{"compound": "Ga5AgSr2", "space_group": "Cmcm", "method": "r²SCAN", "wavelength of the reflectance dip [nm]": 580, "reflectance at the local minimum of the reflection spectrum [%]": 55}
{"compound": "In3Au4La", "space_group": "R-3m", "method": "r²SCAN", "wavelength of the reflectance dip [nm]": 550, "reflectance at the local minimum of the reflection spectrum [%]": 64}